Relaxed structures from a DFT study of Al(C2H5)2(MeCp) adsorbed on Al-terminated D023-ZrAl3(110)

They can include metastable forms and reference structures, such as a clean host or a free molecule. Learned potentials proposed many of the starting structures, and made any amorphous part.

A slab (Al111C10H17Zr30), relaxed in rev-vdW-DF2 with the first 80 atoms held:
168
Lattice="16.5987 0 0 -7.5872 14.7631 0 0 0 27.5" pbc="T T F"
Al 8.299 0 6
Al 15.389 0.738 6
Al 5.881 1.476 6
Al 12.971 2.215 6
Al 3.462 2.953 6
Al 10.552 3.691 6
Al 1.044 4.429 6
Al 8.134 5.167 6
Al -1.375 5.905 6
Al 5.715 6.643 6
Al -3.794 7.382 6
Al 3.296 8.12 6
Al 10.386 8.858 6
Al 0.878 9.596 6
Al 7.968 10.334 6
Al -1.541 11.072 6
Al 5.549 11.81 6
Al -3.959 12.549 6
Al 3.131 13.287 6
Al -6.378 14.025 6
Al 3.546 0.37 7.417
Zr 10.692 1.2 7.417
Zr 1.07 1.753 7.417
Al 8.216 2.583 7.417
Al -1.292 3.323 7.417
Zr 5.854 4.153 7.417
Zr 12.831 4.705 7.417
Al 3.379 5.535 7.417
Al 10.47 6.275 7.417
Zr 1.017 7.105 7.417
Zr 7.994 7.658 7.417
Al -1.458 8.488 7.417
Al 5.633 9.228 7.417
Zr -3.82 10.058 7.417
Zr 3.157 10.611 7.417
Al 10.303 11.441 7.417
Al 0.796 12.181 7.417
Zr 7.942 13.011 7.417
Zr -1.68 13.563 7.417
Al 5.466 14.393 7.417
Al 8.299 0 8.834
Al 15.389 0.738 8.834
Al 5.881 1.476 8.834
Al 12.971 2.215 8.834
Al 3.462 2.953 8.834
Al 10.552 3.691 8.834
Al 1.044 4.429 8.834
Al 8.134 5.167 8.834
Al -1.375 5.905 8.834
Al 5.715 6.643 8.834
Al -3.794 7.382 8.834
Al 3.296 8.12 8.834
Al 10.386 8.858 8.834
Al 0.878 9.596 8.834
Al 7.968 10.334 8.834
Al -1.541 11.072 8.834
Al 5.549 11.81 8.834
Al -3.959 12.549 8.834
Al 3.131 13.287 8.834
Al -6.378 14.025 8.834
Zr 3.488 0.276 10.25
Al 10.634 1.106 10.25
Al 1.127 1.846 10.25
Zr 8.273 2.676 10.25
Zr -1.349 3.229 10.25
Al 5.797 4.059 10.25
Al 12.889 4.799 10.25
Zr 3.436 5.629 10.25
Zr 10.413 6.182 10.25
Al 0.96 7.012 10.25
Al 8.051 7.752 10.25
Zr -1.401 8.582 10.25
Zr 5.576 9.134 10.25
Al -3.877 9.964 10.25
Al 3.214 10.704 10.25
Zr 10.36 11.534 10.25
Zr 0.738 12.087 10.25
Al 7.885 12.917 10.25
Al -1.623 13.657 10.25
Zr 5.523 14.487 10.25
Al 3.126 13.293 11.541
Al 5.888 1.474 11.556
Al 3.461 2.954 11.578
Al 1.046 4.432 11.583
Al -1.374 5.906 11.578
Al 12.802 7.383 11.582
Al 10.389 8.86 11.582
Al 7.972 10.333 11.579
Al 5.551 11.818 11.568
Al 8.312 -0.001 11.703
Al 15.383 0.745 11.72
Al 12.987 2.194 11.711
Al 10.535 3.689 11.704
Al 8.137 5.161 11.701
Al 5.693 6.657 11.716
Al 3.31 8.108 11.715
Al 0.859 9.609 11.719
Al -1.527 11.068 11.714
Al -3.974 12.556 11.716
Al -6.357 14.014 11.718
Zr 1.083 1.764 13.046
Zr 5.833 4.146 13.038
Zr 12.834 4.694 13.022
Zr 1.008 7.099 13.048
Zr 7.999 7.674 13.039
Zr 3.168 10.62 13.04
Zr 7.951 12.99 13.047
Zr -1.682 13.584 13.037
Zr -3.822 10.045 13.053
Zr 10.725 1.208 13.155
Al 3.485 0.286 13.405
Al 8.242 2.626 13.429
Al -1.323 3.247 13.396
Al 3.42 5.618 13.401
Al 10.421 6.189 13.378
Al -1.409 8.569 13.407
Al 5.583 9.135 13.407
Al 10.36 11.514 13.411
Al 0.757 12.158 13.405
Al 5.549 14.438 13.357
Al 5.839 1.486 14.182
Al 3.451 2.961 14.227
Al 1.043 4.431 14.234
Al -1.382 5.904 14.223
Al 12.809 7.363 14.229
Al 10.392 8.849 14.23
Al 7.977 10.325 14.228
Al 5.575 11.775 14.205
Al 3.166 13.231 14.162
Al 15.401 0.74 14.548
Al 8.113 5.173 14.485
Al 5.699 6.647 14.55
Al 0.872 9.615 14.546
Al -1.515 11.084 14.536
Al 8.268 0.007 14.604
Al 13.034 2.22 14.599
Al 10.541 3.74 14.625
Al 3.299 8.116 14.553
Al -3.955 12.557 14.551
Al -6.366 14.017 14.554
Al 11.02 0.657 15.907
H 3.458 12.823 16.531
H 13.282 4.3 16.623
C 0.464 14.68 16.64
H 10.743 5.175 16.729
H 5.937 13.545 16.677
H 8.177 3.073 16.787
C 11.048 4.132 16.837
H -0.773 12.89 16.761
H 7.208 0.6 16.855
C 12.421 3.696 16.901
H 0.953 12.562 16.965
C 3.776 13.762 17.033
H 8.898 0.352 17.202
C 0.157 13.288 17.2
C 12.447 2.408 17.435
C 10.237 3.12 17.427
C 5.222 13.576 17.517
H 13.34 1.831 17.666
C 11.08 2.018 17.731
C 8.775 3.223 17.706
H 3.089 13.828 17.897
H 8.522 4.223 18.09
H 5.347 12.641 18.088
H 5.539 14.399 18.177
H 0.026 13.295 18.295
H 10.803 1.225 18.426
H 8.452 2.472 18.438

A slab (Al111C10H17Zr30), relaxed in rev-vdW-DF2 with the first 80 atoms held:
168
Lattice="16.5987 0 0 -7.5872 14.7631 0 0 0 27.5" pbc="T T F"
Al 8.299 0 6
Al 15.389 0.738 6
Al 5.881 1.476 6
Al 12.971 2.215 6
Al 3.462 2.953 6
Al 10.552 3.691 6
Al 1.044 4.429 6
Al 8.134 5.167 6
Al -1.375 5.905 6
Al 5.715 6.643 6
Al -3.794 7.382 6
Al 3.296 8.12 6
Al 10.386 8.858 6
Al 0.878 9.596 6
Al 7.968 10.334 6
Al -1.541 11.072 6
Al 5.549 11.81 6
Al -3.959 12.549 6
Al 3.131 13.287 6
Al -6.378 14.025 6
Al 3.546 0.37 7.417
Zr 10.692 1.2 7.417
Zr 1.07 1.753 7.417
Al 8.216 2.583 7.417
Al -1.292 3.323 7.417
Zr 5.854 4.153 7.417
Zr 12.831 4.705 7.417
Al 3.379 5.535 7.417
Al 10.47 6.275 7.417
Zr 1.017 7.105 7.417
Zr 7.994 7.658 7.417
Al -1.458 8.488 7.417
Al 5.633 9.228 7.417
Zr -3.82 10.058 7.417
Zr 3.157 10.611 7.417
Al 10.303 11.441 7.417
Al 0.796 12.181 7.417
Zr 7.942 13.011 7.417
Zr -1.68 13.563 7.417
Al 5.466 14.393 7.417
Al 8.299 0 8.834
Al 15.389 0.738 8.834
Al 5.881 1.476 8.834
Al 12.971 2.215 8.834
Al 3.462 2.953 8.834
Al 10.552 3.691 8.834
Al 1.044 4.429 8.834
Al 8.134 5.167 8.834
Al -1.375 5.905 8.834
Al 5.715 6.643 8.834
Al -3.794 7.382 8.834
Al 3.296 8.12 8.834
Al 10.386 8.858 8.834
Al 0.878 9.596 8.834
Al 7.968 10.334 8.834
Al -1.541 11.072 8.834
Al 5.549 11.81 8.834
Al -3.959 12.549 8.834
Al 3.131 13.287 8.834
Al -6.378 14.025 8.834
Zr 3.488 0.276 10.25
Al 10.634 1.106 10.25
Al 1.127 1.846 10.25
Zr 8.273 2.676 10.25
Zr -1.349 3.229 10.25
Al 5.797 4.059 10.25
Al 12.889 4.799 10.25
Zr 3.436 5.629 10.25
Zr 10.413 6.182 10.25
Al 0.96 7.012 10.25
Al 8.051 7.752 10.25
Zr -1.401 8.582 10.25
Zr 5.576 9.134 10.25
Al -3.877 9.964 10.25
Al 3.214 10.704 10.25
Zr 10.36 11.534 10.25
Zr 0.738 12.087 10.25
Al 7.885 12.917 10.25
Al -1.623 13.657 10.25
Zr 5.523 14.487 10.25
Al 8.293 0.003 11.61
Al 5.896 1.479 11.613
Al 3.469 2.951 11.566
Al 1.042 4.428 11.576
Al -1.379 5.901 11.582
Al 12.805 7.375 11.581
Al 10.386 8.855 11.581
Al 7.97 10.329 11.581
Al 5.549 11.81 11.581
Al 3.125 13.29 11.588
Al 15.363 0.753 11.718
Al 12.983 2.207 11.717
Al 10.534 3.701 11.72
Al 8.152 5.158 11.716
Al 5.703 6.656 11.717
Al 3.32 8.105 11.716
Al 0.874 9.596 11.694
Al -1.54 11.084 11.678
Al -6.382 14.028 11.682
Al -3.981 12.577 11.757
Zr 1.071 1.772 13.039
Zr 5.84 4.15 13.032
Zr 1.018 7.077 13.038
Zr -3.817 10.043 13.036
Zr 3.179 10.616 13.047
Zr 7.927 12.996 13.041
Zr 10.684 1.186 13.051
Zr 12.833 4.714 13.05
Zr 8.006 7.669 13.05
Zr -1.645 13.577 13.149
Al 8.229 2.632 13.332
Al -1.414 8.51 13.347
Al -1.344 3.245 13.4
Al 3.427 5.616 13.407
Al 10.421 6.198 13.403
Al 5.596 9.151 13.41
Al 10.386 11.554 13.414
Al 0.774 12.075 13.355
Al 5.512 14.47 13.403
Al 3.482 0.249 13.473
Al 3.449 2.96 14.191
Al 1.041 4.426 14.226
Al -1.375 5.893 14.236
Al -3.795 7.386 14.232
Al 10.396 8.876 14.23
Al 7.98 10.335 14.228
Al 5.557 11.812 14.234
Al 3.146 13.284 14.242
Al 8.346 0.008 14.302
Al 5.839 1.509 14.362
Al -1.554 10.968 14.428
Al 15.364 0.752 14.549
Al 10.521 3.692 14.546
Al 8.143 5.139 14.542
Al 0.889 9.562 14.471
Al -6.446 14.063 14.47
Al 12.972 2.209 14.552
Al 5.712 6.642 14.552
Al 3.316 8.11 14.551
Al -3.926 12.476 14.834
Al -1.136 13.269 15.943
H 6.104 3.069 16.36
C 6.402 2.053 16.615
H 8.644 2.217 16.609
H -1.121 10.738 16.725
C 7.755 1.624 16.829
H 0.463 11.454 16.849
C -4.262 12.41 16.841
H -4.624 11.381 17.02
H -6.26 13.289 17.013
C 5.55 1.042 17.093
H 4.462 1.08 17.128
C -0.601 11.652 17.092
H -4.948 14.464 17.235
C 7.752 0.369 17.431
H -3.304 12.468 17.39
C -5.246 13.422 17.436
H 9.878 0.198 17.643
H 1.467 13.388 17.605
C -1.232 14.718 17.555
C 1.381 14.428 17.954
H -1.592 14.005 18.3
H -5.356 13.318 18.53
C -0.797 11.665 18.616
H -1.854 11.811 18.892
H -0.48 10.712 19.069
H -0.215 12.46 19.102
H 1.366 14.396 19.056

A slab (Al111C10H17Zr30), relaxed in rev-vdW-DF2 with the first 80 atoms held:
168
Lattice="16.5987 0 0 -7.5872 14.7631 0 0 0 27.5" pbc="T T F"
Al 8.299 0 6
Al 15.389 0.738 6
Al 5.881 1.476 6
Al 12.971 2.215 6
Al 3.462 2.953 6
Al 10.552 3.691 6
Al 1.044 4.429 6
Al 8.134 5.167 6
Al -1.375 5.905 6
Al 5.715 6.643 6
Al -3.794 7.382 6
Al 3.296 8.12 6
Al 10.386 8.858 6
Al 0.878 9.596 6
Al 7.968 10.334 6
Al -1.541 11.072 6
Al 5.549 11.81 6
Al -3.959 12.549 6
Al 3.131 13.287 6
Al -6.378 14.025 6
Al 3.546 0.37 7.417
Zr 10.692 1.2 7.417
Zr 1.07 1.753 7.417
Al 8.216 2.583 7.417
Al -1.292 3.323 7.417
Zr 5.854 4.153 7.417
Zr 12.831 4.705 7.417
Al 3.379 5.535 7.417
Al 10.47 6.275 7.417
Zr 1.017 7.105 7.417
Zr 7.994 7.658 7.417
Al -1.458 8.488 7.417
Al 5.633 9.228 7.417
Zr -3.82 10.058 7.417
Zr 3.157 10.611 7.417
Al 10.303 11.441 7.417
Al 0.796 12.181 7.417
Zr 7.942 13.011 7.417
Zr -1.68 13.563 7.417
Al 5.466 14.393 7.417
Al 8.299 0 8.834
Al 15.389 0.738 8.834
Al 5.881 1.476 8.834
Al 12.971 2.215 8.834
Al 3.462 2.953 8.834
Al 10.552 3.691 8.834
Al 1.044 4.429 8.834
Al 8.134 5.167 8.834
Al -1.375 5.905 8.834
Al 5.715 6.643 8.834
Al -3.794 7.382 8.834
Al 3.296 8.12 8.834
Al 10.386 8.858 8.834
Al 0.878 9.596 8.834
Al 7.968 10.334 8.834
Al -1.541 11.072 8.834
Al 5.549 11.81 8.834
Al -3.959 12.549 8.834
Al 3.131 13.287 8.834
Al -6.378 14.025 8.834
Zr 3.488 0.276 10.25
Al 10.634 1.106 10.25
Al 1.127 1.846 10.25
Zr 8.273 2.676 10.25
Zr -1.349 3.229 10.25
Al 5.797 4.059 10.25
Al 12.889 4.799 10.25
Zr 3.436 5.629 10.25
Zr 10.413 6.182 10.25
Al 0.96 7.012 10.25
Al 8.051 7.752 10.25
Zr -1.401 8.582 10.25
Zr 5.576 9.134 10.25
Al -3.877 9.964 10.25
Al 3.214 10.704 10.25
Zr 10.36 11.534 10.25
Zr 0.738 12.087 10.25
Al 7.885 12.917 10.25
Al -1.623 13.657 10.25
Zr 5.523 14.487 10.25
Al 5.879 1.471 11.582
Al 3.461 2.95 11.577
Al 1.037 4.435 11.565
Al -1.379 5.92 11.61
Al -3.787 7.378 11.606
Al 10.392 8.857 11.587
Al 7.967 10.333 11.579
Al 5.543 11.81 11.581
Al 3.129 13.286 11.579
Al 0.708 14.761 11.582
Al 15.397 0.734 11.677
Al 10.558 3.699 11.688
Al 8.133 5.163 11.695
Al 5.691 6.658 11.717
Al 3.313 8.115 11.717
Al 0.86 9.609 11.719
Al -1.525 11.06 11.72
Al -3.972 12.556 11.717
Al -6.352 14.007 11.717
Al 13.005 2.204 11.753
Zr 10.679 1.205 13.042
Zr 1.091 1.763 13.039
Zr 5.829 4.141 13.038
Zr 1.021 7.094 13.035
Zr 7.989 7.68 13.043
Zr 7.935 12.987 13.042
Zr 12.837 4.732 13.136
Zr -3.831 10.042 13.051
Zr 3.159 10.626 13.051
Zr -1.673 13.569 13.05
Al -1.425 8.522 13.328
Al 3.503 0.288 13.402
Al 8.218 2.638 13.355
Al -1.36 3.208 13.44
Al 3.429 5.619 13.409
Al 10.387 6.197 13.376
Al 5.581 9.161 13.406
Al 10.35 11.513 13.404
Al 0.746 12.1 13.407
Al 5.527 14.51 13.391
Al 8.305 0.002 14.232
Al 5.87 1.471 14.236
Al 3.462 2.95 14.228
Al 1.055 4.426 14.19
Al 10.378 8.865 14.238
Al 7.966 10.338 14.233
Al 5.542 11.82 14.228
Al 3.138 13.306 14.225
Al -1.329 5.892 14.35
Al 12.785 7.409 14.309
Al 15.458 0.69 14.456
Al 10.458 3.639 14.491
Al 8.089 5.166 14.471
Al 0.844 9.591 14.548
Al -1.529 11.045 14.547
Al -6.352 14.006 14.549
Al 5.698 6.659 14.551
Al 3.298 8.118 14.554
Al -3.962 12.544 14.551
Al 12.901 2.19 14.81
Al 12.37 4.941 15.888
H -0.152 6.863 16.47
H -2.162 8.652 16.456
H -0.986 3.453 16.65
H 9.995 3.686 16.656
C -1.199 6.63 16.668
C -2.253 7.604 16.738
C 13.112 1.792 16.809
H 9.551 6.25 16.827
H 4.517 14.615 16.817
H 14.12 1.367 16.974
C 10.743 4.413 17.049
H 11.031 1.205 17.191
C -1.661 5.422 17.232
C 12.052 0.82 17.343
C -3.373 6.997 17.298
H 13.105 2.719 17.409
C -0.856 4.186 17.466
H 0.217 4.42 17.526
H 12.288 7.492 17.545
C 9.96 5.605 17.624
C 13.558 5.606 17.573
H 11.209 3.826 17.864
H 13.056 5 18.329
H 9.113 5.281 18.251
H 10.6 6.241 18.255
H 12.178 0.617 18.421
H -1.157 3.686 18.398

A slab (Al111C10H17Zr30), relaxed in rev-vdW-DF2 with the first 80 atoms held:
168
Lattice="16.5987 0 0 -7.5872 14.7631 0 0 0 27.5" pbc="T T F"
Al 8.299 0 6
Al 15.389 0.738 6
Al 5.881 1.476 6
Al 12.971 2.215 6
Al 3.462 2.953 6
Al 10.552 3.691 6
Al 1.044 4.429 6
Al 8.134 5.167 6
Al -1.375 5.905 6
Al 5.715 6.643 6
Al -3.794 7.382 6
Al 3.296 8.12 6
Al 10.386 8.858 6
Al 0.878 9.596 6
Al 7.968 10.334 6
Al -1.541 11.072 6
Al 5.549 11.81 6
Al -3.959 12.549 6
Al 3.131 13.287 6
Al -6.378 14.025 6
Al 3.546 0.37 7.417
Zr 10.692 1.2 7.417
Zr 1.07 1.753 7.417
Al 8.216 2.583 7.417
Al -1.292 3.323 7.417
Zr 5.854 4.153 7.417
Zr 12.831 4.705 7.417
Al 3.379 5.535 7.417
Al 10.47 6.275 7.417
Zr 1.017 7.105 7.417
Zr 7.994 7.658 7.417
Al -1.458 8.488 7.417
Al 5.633 9.228 7.417
Zr -3.82 10.058 7.417
Zr 3.157 10.611 7.417
Al 10.303 11.441 7.417
Al 0.796 12.181 7.417
Zr 7.942 13.011 7.417
Zr -1.68 13.563 7.417
Al 5.466 14.393 7.417
Al 8.299 0 8.834
Al 15.389 0.738 8.834
Al 5.881 1.476 8.834
Al 12.971 2.215 8.834
Al 3.462 2.953 8.834
Al 10.552 3.691 8.834
Al 1.044 4.429 8.834
Al 8.134 5.167 8.834
Al -1.375 5.905 8.834
Al 5.715 6.643 8.834
Al -3.794 7.382 8.834
Al 3.296 8.12 8.834
Al 10.386 8.858 8.834
Al 0.878 9.596 8.834
Al 7.968 10.334 8.834
Al -1.541 11.072 8.834
Al 5.549 11.81 8.834
Al -3.959 12.549 8.834
Al 3.131 13.287 8.834
Al -6.378 14.025 8.834
Zr 3.488 0.276 10.25
Al 10.634 1.106 10.25
Al 1.127 1.846 10.25
Zr 8.273 2.676 10.25
Zr -1.349 3.229 10.25
Al 5.797 4.059 10.25
Al 12.889 4.799 10.25
Zr 3.436 5.629 10.25
Zr 10.413 6.182 10.25
Al 0.96 7.012 10.25
Al 8.051 7.752 10.25
Zr -1.401 8.582 10.25
Zr 5.576 9.134 10.25
Al -3.877 9.964 10.25
Al 3.214 10.704 10.25
Zr 10.36 11.534 10.25
Zr 0.738 12.087 10.25
Al 7.885 12.917 10.25
Al -1.623 13.657 10.25
Zr 5.523 14.487 10.25
Al 8.297 0.002 11.6
Al 5.886 1.474 11.581
Al 3.459 2.953 11.573
Al 1.043 4.429 11.583
Al -1.373 5.906 11.582
Al -3.793 7.382 11.585
Al 10.385 8.86 11.584
Al 7.967 10.336 11.582
Al 5.549 11.809 11.583
Al 3.134 13.285 11.58
Al 15.376 0.744 11.721
Al 12.992 2.201 11.716
Al 10.549 3.693 11.689
Al 8.136 5.165 11.685
Al 5.692 6.656 11.724
Al 3.308 8.112 11.721
Al 0.859 9.606 11.722
Al -1.531 11.063 11.715
Al -3.976 12.555 11.722
Al -6.362 14.012 11.722
Zr 10.694 1.183 13.043
Zr 5.838 4.142 13.037
Zr 12.842 4.709 13.043
Zr 7.993 7.664 13.049
Zr -1.682 13.561 13.042
Zr 1.078 1.759 13.05
Zr 1.007 7.094 13.052
Zr -3.831 10.039 13.054
Zr 3.16 10.621 13.053
Zr 7.937 12.995 13.052
Al 3.497 0.285 13.418
Al 8.303 2.717 13.44
Al -1.332 3.242 13.394
Al 3.422 5.62 13.403
Al 10.394 6.15 13.384
Al -1.42 8.548 13.398
Al 5.58 9.148 13.4
Al 10.344 11.507 13.405
Al 0.744 12.105 13.417
Al 5.521 14.466 13.403
Al 5.875 1.487 14.219
Al 3.455 2.964 14.214
Al 1.041 4.428 14.232
Al -1.382 5.895 14.23
Al 12.788 7.368 14.233
Al 10.384 8.836 14.23
Al 7.963 10.321 14.229
Al 5.55 11.805 14.234
Al 3.14 13.287 14.226
Al 8.309 0.014 14.256
Al 13 2.198 14.528
Al -1.534 11.044 14.537
Al 15.387 0.741 14.552
Al 10.612 3.659 14.589
Al 8.069 5.179 14.585
Al 5.694 6.652 14.55
Al 3.3 8.117 14.554
Al 0.86 9.598 14.554
Al -3.978 12.549 14.555
Al -6.369 14.012 14.558
Al 7.373 1.34 16.604
H -0.563 12.887 16.569
H 9.057 6.253 16.703
C 10.277 4.348 16.832
H 11.291 4.752 16.828
C 9.067 5.166 16.794
H 4.792 1.013 16.906
H 10.828 1.155 16.901
H 5.168 2.735 16.93
H 1.56 14.185 17.14
C 7.998 4.361 17.182
C 5.515 1.753 17.295
C 9.929 3.072 17.299
H 6.969 4.69 17.323
C 8.487 3.017 17.443
C 0.574 14.491 17.526
C 10.872 1.97 17.645
C -0.371 13.287 17.579
H 11.91 2.329 17.686
H -1.354 13.547 18.005
H 0.04 12.459 18.181
H 8.101 2.516 18.347
H 8.353 0.099 18.555
H 10.614 1.53 18.621
C 5.492 1.725 18.835
H 5.849 0.766 19.24
H 4.471 1.879 19.225
H 6.116 2.52 19.274
